Calculated properties

the gas-phase dissociative ionization e⁻ + BMe3(NH3) → BMe2(NH3)⁺ + CH3 + 2 e⁻ was studied in PBE0-D3(BJ)//ωB97X-D3(BJ) (remark: not checked against measurements), where its Eth (thermochemical, 0 K) equals 8.61 eV. Within B2GP-PLYP-D3(BJ)//ωB97X-D3(BJ), the gas-phase dissociative ionization e⁻ + SiF2(OMe) → SiF2⁺ + OCH3 + 2 e⁻ (remark: not checked against measurements) is found to have an Eth (thermochemical, 0 K) of 13.55 eV. Off-center Cl on Cu's site in CuAl2 (I4/mcm) was studied in GGA-PBEsol (remark: not checked against measurements), where its formation energy relative to the most stable Cl site in the extreme Cu-rich limit, where a native defect has zero formation energy equals 1.66 eV, its formation energy relative to the most stable Cl site in the extreme Al-rich limit, where a native defect has zero formation energy equals 0.41 eV and its formation energy relative to the most stable Cl site, at the midpoint of the chemical potential range equals 0.99 eV. Within r2SCAN + T-matrix and Boltzmann transport, a Si interstitial in zinc-blende BP (uncharged) (remark: this method missed its lab check) is found to have a phonon thermal conductivity at 300 K and a defect density of 1 × 10¹⁷ cm⁻³ of 469 W/mK, a kL (300 K, defect conc. 1e18 cm⁻³) of 443 W/mK, a 300 K lattice thermal conductivity at a defect density of 1E19 cm-3 of 329 W/mK, a lattice thermal conductivity at 300 K for a defect concentration of 1 × 10²⁰ cm⁻³ of 163 W/mK and a lattice thermal conductivity at 300 K for a defect concentration of 1 × 10²¹ cm⁻³ of 61.8 W/mK. F bound to the N vacancy in tetragonal Ti₂N (P4₂/mnm, No. 136) (F adjacent to 6 Ti) was studied in r2SCAN meta-GGA, where its F LVM energy (lowest of 3 modes, fixed host) equals 41 meV, its ħω_2 of F in the frozen host (ω1 ≤ ω2 ≤ ω3) equals 42 meV and its highest vibrational mode energy ħω of F (host atoms fixed) equals 49 meV. the S⁻ + NbS⁺ ion-pair channel of gas-phase NbS₂ under electron impact was studied in r2SCAN-D4//ωB97X-D3(BJ) (remark: not checked against measurements), where its Eth (thermochemical, 0 K) equals 10.51 eV. Within HSE06 on r2SCAN geometries (VASP), He interstitial at the (111) intrinsic stacking fault in cubic InP (F4̄3m, No. 216) (defect charge of 0) (remark: not checked against measurements) is found to have a segregation energy at the lowest-energy site in the fault (negative = bound) of -0.186 eV. The etch step *RuO2 + *Cl → RuO2Cl(g) (the Ru is an adatom, and takes Cl from the terrace) on Ru(0001) with 1.0 Cl per nm² on its terrace (1.01 nm² cell) was studied in r2SCAN+rVV10 (remark: a structure isn't fully relaxed), where its QTAIM charge of the reacting Cl atom in the transition state equals -0.52 e. The initial uptake of HfCl4 with no inhibitor on Si(100)-(2×1), with one OH and one H on each dimer, and every OH on the same side of the row versus amorphous SiO2 with 4.1 OH per nm² (10 Pa precursor partial pressure) was studied in transition-state theory on optB88-vdW//r2SCAN+rVV10 (no better than guessing on published processes) (remark: r2SCAN+rVV10 missed its lab check on sticking probabilities; first steps on ideal surfaces, not a film's selectivity; one patch of a glass that a learned potential made; the slab has a lower form; this approach missed its lab check on selectivity), where its log10 of the uptake rate on hydroxylated Si over that on SiO2 (150 °C) equals 0.0, its log10 of the uptake rate on hydroxylated Si over that on SiO2 (250 °C) equals -0.1 and its log10 of the uptake rate on hydroxylated Si over that on SiO2 (350 °C) equals -0.4. InAs:Cd (F-43m, N_Cd = 6.6×10²⁰ cm⁻³, 3.7% of In sites) (periodic impurity array (q = 0), undoped r2SCAN+rVV10 latt. params., w/o SOC) was studied in r2SCAN meta-GGA (remark: not checked against measurements), where its valence-band shift ΔEv relative to the undoped crystal, aligned at the host cores equals 0.084 eV, its fraction of spectral weight preserved at the valence band edge equals 96 %, its Cd contribution to the valence band maximum equals 2.6 %, its CBM shift upon doping, with host-core alignment equals 0.072 eV, its spectral weight PKm(k) of the conduction band edge state equals 99 % and its Cd-projected weight of the conduction-band edge equals 1.1 %. Within B2GP-PLYP-D3(BJ)//ωB97X-D3(BJ), gaseous Ru(OMe) (name: methoxoruthenium) (remark: the doublet is spin-contaminated, so the true gap may differ much) is found to have an electronic energy of the doublet relative to the quartet of 0.60 eV. A Zn atom (neighbours O at 1.89, 1.91 and 1.97 Å; nearest metal In at 2.92 Å; 2.59 Å from the defect) at an O vacancy (charge +2; the missing O was bonded to 1 In and 3 Zn; nearest metals Zn at 2.2 Å, Zn at 2.6 Å, In at 2.7 Å, Zn at 2.7 Å and Zn at 3.3 Å) in In-Ga-Zn oxide (amorphous, 3:1:1 metal atomic ratio) was studied in LAK on r2SCAN geometries (remark: such values missed their lab check; a learned potential made the glass), where its C_Q(⁶⁷Zn) equals 47.8 MHz and its ηQ equals 0.48. Ta at the Ru(0001)/β-Si₃N₄(0001) coincidence interface (one solute atom per 1.58 nm², with Si₃N₄ strained 2.6% and 2.6% to fit a 25:3 surface-cell match at 30° rotation) was studied in GGA-PBEsol (remark: not checked against measurements; an idealized interface, with no sites tried inside the Si3N4), where its segregation energy at the most stable site, relative to a substitutional site in bulk Ru (negative = favorable segregation) equals -1.10 eV. The removal of one surface atom as NH3(g) on surface formed by adsorbing HCl on bare GaN(101̄0) at an areal density of 6.1 nm⁻² (0.99 nm² surface cell) was studied in HSE06//r2SCAN+rVV10 (remark: not checked against measurements; an upper bound), where its minimum removal energy over the sites sampled, any ligands coming from the surface equals 4.49 eV. Within transition-state theory on r2SCAN+rVV10, diethyl sulfide adsorbed on bare tungsten(110) (in-plane cell area 1.13 nm², pressure of the gas 10 Pa) is found to have a log10 θ_mol,eq (fractional, non-reactive) at 250 °C of 0.0. Within HSE06 on r2SCAN geometries, an O atom (bonded to 3 In and 1 Ga at 1.89 to 2.47 Å) in In-Ga-Zn oxide (amorphous, 1:2:1 metal atomic ratio) (defect-free, melt-quenched sample 4) (remark: such values missed their lab check; a learned potential made the glass; the sign means little, as η is near 1) is found to have an oxygen-17 quadrupolar coupling C_Q of 3.06 MHz. Within r2SCAN meta-GGA, an O atom (bonded to 1 In and 2 Ga; 3.62 Å from the defect) at an O vacancy holding one H (charge -1; as H on metal; the missing O was bonded to 3 In and 1 Zn; nearest metals Zn at 1.6 Å, In at 2.0 Å, In at 2.3 Å, In at 2.5 Å and Ga at 3.6 Å) in amorphous-phase InGaZnO₄ (remark: such values missed their lab check; a learned potential made the glass; metals trap two of the electrons, and in HSE06 such forms are almost never as stable as charge +1) is found to have an oxygen-17 quadrupolar coupling C_Q of 5.68 MHz and a ηQ of 0.52. HfCp2Cl2 adsorbed on α-cristobalite SiO2(101) with 2.4 OSiMe3 and 2.4 OH per nm² (non-dissociative adsorption, θ = 0.61 nm⁻²) was studied in HSE06-D3//r2SCAN+rVV10 (remark: not checked against measurements; distant slab atoms move, so it may depend on the cell's size; one of several forms of this termination), where its E_ads (negative for stable adsorption) equals -0.69 eV. Within r2SCAN meta-GGA, bulk Ge (Fd-3m) containing In_Ge defects at a site fraction of 0.781% (3.4×10²⁰ cm⁻³) (periodic dopants in the neutral charge state, undoped r2SCAN lattice vectors, spin-orbit effects omitted, bottom of the conduction band taken at L) (remark: not checked against measurements) is found to have a hole Fermi energy (Ev − EF) with the acceptors replaced by host atoms and their holes compensated by jellium of 0.214 eV. Within r2SCAN-D4//ωB97X-D3(BJ), the O⁻ + OsF₂⁺ ion-pair channel of gas-phase OsOF₂ under electron impact (remark: not checked against measurements) is found to have an Eth (thermochemical, 0 K) of 14.15 eV. Within B2GP-PLYP-D3(BJ)//ωB97X-D3(BJ), the gas-phase dissociative electron attachment e⁻ + InCl(NEtMe) → InCl + NEtMe⁻ (remark: not checked against measurements) is found to have an Eth (thermochemical, 0 K) of -0.03 eV. The etch step (*Si)(*SiH)2SiH + HF(g) → (*Si)(*SiH)2SiF + H2(g) (HF replacing H) on Si(110):H (1 H per top Si) (1.25 nm² surface cell) was studied in r2SCAN+rVV10, where its Si-F distance at the transition state (a bond that the reaction forms) equals 2.00 Å, its H-H distance at the transition state (a bond that the reaction forms) equals 0.95 Å, its scissile F–H bond length in the transition structure equals 1.24 Å, its scissile Si–H bond length in the transition structure equals 1.72 Å and its lower-bound value of the transition structure's imaginary frequency equals 985 1/cm. Within transition-state theory on optB88-vdW//r2SCAN+rVV10, the reaction [C4H10O3P]H* + HfCl4 → [C4H10O3P]HfCl3* + HCl at a full inhibitor layer of butylphosphonic acid (bound by BuPO3H2 + OH* → PC4H10O3* + H2O; 4.5 per nm²), less one molecule per cell, on hydroxylated monoclinic ZrO2(-111), with 4.5 bridging OH per nm² (1.33 nm² cell, gas at 10 Pa) (remark: not checked against measurements; an unconfirmed saddle; the reference layer relaxed to a lower form; with estimated vibrations) is found to have an Arrhenius activation energy for reaction from the adsorbed state (250 °C) of 0.47 eV, a log k (base 10, k in s⁻¹) for the surface reaction from the adsorbed state at 250 °C of 7.7 and a log10 of the reaction probability at 250 °C of -3.0. Within optB88-vdW//rev-vdW-DF2, Ti(NH2)(HI)I adsorbed on N/Ti-terminated TiN(100) (remark: the same calculation in rev-vdW-DF2 missed its lab check; some starts fell apart, so it may be short-lived) is found to have a formation energy relative to Ti(s), HI(g), NH₃(g) and H₂(g) of -3.72 eV. Within r2SCAN+rVV10, one Au atom on free-standing monolayer h-BN with a four-atom hole (one N and its three neighbours) (where it lands) is found to have a Bader charge of Au of 0.88 e, a site-projected moment of Au (Hirshfeld scheme) of 0.01 μB, a total spin magnetic moment of 1 μB and a nearest-neighbour Au–N distance of 1.94 Å. An In atom (bonded to 5 O at 2.04 to 2.36 Å) in amorphous-phase In₂O₃ (defect-free, melt-quenched sample 1) was studied in r2SCAN meta-GGA (remark: such values missed their lab check, which had only other elements; a learned potential made the glass), where its C_Q(¹¹⁵In) equals -284 MHz and its ηQ equals 0.06. a free-standing (010) film of 8 cation layers cut from polar orthorhombic (Pca21) HfO2 (polar axis c, with 2 H2O taken up on each face per 26 Å² cell) was studied in r2SCAN+rVV10 (remark: not checked against measurements), where its E_form from bulk monoclinic P21/c and free molecular H₂O at 0 K equals 16.3 meV per cation and its bulk energy difference ΔE, parent phase minus monoclinic (P21/c) phase equals 44.8 meV per cation. Within r2SCAN+rVV10 with PBEsol's Born charges and ε∞, rutile TiO₂ with 2 Ti replaced by Y and 2 O by Cl in a supercell of 8 formula units (lowest arrangement found, stress-free, space group Imma, the ideal rutile cell's axes a ≤ b, single domain at 0 K and fixed strain) (remark: this method missed its lab check; undoped rutile TiO2 comes out much too soft) is found to have a static relative permittivity εr (lowest principal value) of 28.3, a second-largest eigenvalue of the total (electronic + ionic) dielectric tensor of 39.0 and a maximum principal static relative permittivity of 113. A free-standing 0.67 nm thick (111) film of Ir (Fm-3m) (3 atomic layers, with 7.8 Cl atoms/nm² adsorbed in an ordered layer on the top face) was studied in r2SCAN meta-GGA, where its vertical distance of chlorine above the slab's uppermost atom equals 2.29 Å, its minimum distance between adsorbed Cl and its nearest Ir neighbor equals 2.29 Å and its shortest distance from adsorbed Cl to Cl equals 2.72 Å. Within r2SCAN meta-GGA, C solute in an interstitial site of the asymmetric Σ17 (61.9°) (1 5̄ 5)/(7̄ 1̄ 1) grain boundary of bcc Mo (site ranked 14 of 64 by stability with a machine-learned interatomic potential (1 = most stable), 0.71 solute atoms/nm²) (remark: not checked against measurements) is found to have a segregation energy vs. lowest-energy bulk site in Mo (E_seg < 0: bound) of -1.59 eV. Within LC-ωPBE-D3(BJ)/SMD//B3LYP-D4, the aqueous cleavage of the Si-N bond of Si(NH2)(OH)2-NHSiH3 (a cluster model of silicon nitride) by water (3 further explicit waters, in pure water, associative path) (remark: this method missed its lab check; ωB97M-V's Si-N barriers are far below those from measured etch rates) is found to have a ΔG‡(25 °C, largest rise from reactants or any earlier minimum) of 44.5 kJ mol⁻¹ and a base-10 logarithm of the per-bond Eyring rate (s⁻¹) in neat water at 25 °C of 5.0. Zn(C₂H₅)₂(a) → Zn(C₂H₅)(a) + C₂H₅(a) on the rhodium (111) surface was studied in RPBE//rev-vdW-DF2 (remark: it probably has a faster way to split; no saddle, as the path falls straight to the products; a reactant or product has no intact minimum), where its highest energy on the proposed pathway, relative to the vapor-phase reactant equals -0.09 eV.